{"formula": "Cu3Au-type Pt3Mn", "case": "substitutional Nb on the Mn site (Nb_Mn), 1 of 8 replaced", "xc": "DFT (PBEsol)", "spin polarization near the Fermi level [%]": 33.25, "total magnetic moment per cell [μB]": 29.73, "maximum site-projected spin moment [μB]": 3.802}
{"formula": "Cu3Pt4Cr", "sg": "C2/m", "case": "substitutional Ni on the Cu site (Ni_Cu) (next to 4 Cr and 8 Pt), 1 of 12 replaced", "xc": "DFT (r2SCAN)", "remark": "doubtful: the average over energy may be far from the value at the Fermi level itself, and can even change the other way", "spin polarization near the Fermi level [%]": 16.20}
{"formula": "InPd2Ce2", "sg": "P4/mbm", "xc": "DFT (PBEsol)", "remark": "doubtful", "spin polarization near the Fermi level [%]": 31.03}
{"formula": "Heusler AlCo2Nb", "xc": "DFT (PBEsol)", "remark": "doubtful: the average over energy may be far from the value at the Fermi level itself, and can even change the other way", "spin polarization near the Fermi level [%]": 18.11}
{"formula": "Sc6IrCo5", "sg": "Cmmm", "case": "(010) surface, 19.7 Å film", "xc": "r2SCAN+rVV10", "remark": "doubtful", "spin polarization near the Fermi level [%]": -9.82}
{"formula": "Heusler TiCo2Al", "sg": "Fm-3m", "case": "Pt substituting for Co, 1 in 16", "xc": "r2SCAN+rVV10", "remark": "doubtful: the average over energy may be far from the value at the Fermi level itself, and can even change the other way", "spin polarization near the Fermi level [%]": 87.29}
{"formula": "Al5PdCo4 (101)", "sg": "P4/mmm", "case": "thickness t = 11.0 Å", "xc": "DFT (r2SCAN)", "remark": "doubtful", "spin polarization near the Fermi level [%]": 25.88}
{"formula": "NiCo3Ti2", "sg": "R-3m", "case": "substitutional Mn on the Ti site (Mn_Ti), 1 of 8 replaced", "xc": "DFT (r2SCAN)", "spin polarization near the Fermi level [%]": -26.86, "total magnetic moment per cell [μB]": 16.53, "maximum site-projected spin moment [μB]": 3.835}
{"formula": "MgPd3Cu2", "case": "(10-10) film, about 7 Å thick ({211} on the underlying cubic axes), with Ni for the outermost Cu", "xc": "DFT (PBEsol)", "remark": "doubtful", "spin polarization near the Fermi level [%]": -55.40}
{"formula": "Rh4RuV3", "sg": "Amm2", "case": "substitutional Ti on the vanadium site (Ti_V) (site 1 of 3), 1 of 12 replaced", "xc": "DFT (r2SCAN)", "spin polarization near the Fermi level [%]": 6.65, "maximum site-projected spin moment [μB]": 1.152}
{"formula": "Co3AgCu3", "sg": "R3m", "case": "(11-20) surface, 3.8 Å film", "xc": "DFT (r2SCAN)", "remark": "doubtful", "spin polarization near the Fermi level [%]": -54.81}
{"formula": "Ru2Ni3Cu2", "sg": "R-3m", "case": "Au substituting for Ni (next to 12 Ni), 16.7% Au", "xc": "DFT (PBEsol)", "remark": "doubtful", "spin polarization near the Fermi level [%]": -24.81, "total magnetic moment per cell [μB]": 1.899}
{"formula": "Co3Fe4 (0001)", "sg": "R-3m", "case": "thickness t = 5.7 Å", "xc": "DFT (r2SCAN)", "remark": "doubtful", "spin polarization near the Fermi level [%]": -6.42}
{"formula": "CsCl-type RuV", "case": "substitutional Ge on the vanadium site (Ge_V), with 25% germanium", "xc": "hybrid DFT (HSE06)", "spin polarization near the Fermi level [%]": 83.22, "total magnetic moment per cell [μB]": 2.917, "maximum site-projected spin moment [μB]": 1.358}
{"formula": "Co3Fe2Mn (101)", "sg": "P4/mmm", "case": "thickness t = 10.7 Å", "xc": "DFT (r2SCAN)", "remark": "doubtful", "spin polarization near the Fermi level [%]": 10.48}
{"formula": "CrAgTe2 (11-20)", "sg": "R-3m", "case": "thickness t = 7.9 Å", "xc": "DFT (PBEsol)", "spin polarization near the Fermi level [%]": 66.34, "maximum site-projected spin moment [μB]": 3.241}